With EAM (force field), we obtain for fluorite-type PtAl₂ (remark: without LO-TO splitting) a highest-frequency Γ mode without LO–TO splitting of 245 cm⁻¹.
With MACE-MPA-0 (machine-learned potential), we obtain for the Co-Pt-Cu compound CoPtCu₂ [Pmmm, orthorhombic] (remark: without LO-TO splitting) a highest-frequency Γ mode without LO–TO splitting of 221 cm⁻¹.